Calculated properties

Sr₂TeBr₂ in R3̄m, +2.25% uniaxial strain along [0001]; LDA; strain energy: 0.749 meV atom⁻¹; σ (uniaxial, tension positive): 0.344 GPa
wurtzite BeO in P63mc, +2% biaxial strain in the (10-10) plane; r2SCAN; strain energy: 8.572 meV atom⁻¹; average in-plane stress (tensile positive): 9.728 GPa
palmierite-type Ba₃P₂O₈, +2.25% shear strain between [1-100] and [11-20]; SevenNet-l3i5+D3(BJ) (machine-learned potential); strain energy: 0.721 meV atom⁻¹; shearing stress: 0.690 GPa
Zr4CN in Cmmm, -1% biaxial strain in the (010) plane; PET-OMAD-S (machine-learned potential); strain energy: 4.142 meV atom⁻¹; average in-plane stress (tensile positive): -4.029 GPa
HgNa₂Se₂ in I4/mmm, +1.6% biaxial strain in the (001) plane, other dimensions held; r2SCAN; strain energy: 2.356 meV atom⁻¹; average in-plane stress (tensile positive): 0.765 GPa
wolframite-type NbScO₄, +2% uniaxial strain along [001], other dimensions held; PBEsol; strain energy: 4.137 meV atom⁻¹; σ (uniaxial, tension positive): 5.709 GPa
BaYCuS3 in Cmcm, +3.38% shear strain between [001] and [010]; optPBE-vdW; strain energy: 1.224 meV atom⁻¹; shearing stress: 0.496 GPa
In₂Zn₂MgSe₆ in P1, -1% biaxial strain in the (100) plane; r2SCAN; strain energy: 1.189 meV atom⁻¹; average in-plane stress (tensile positive): -0.722 GPa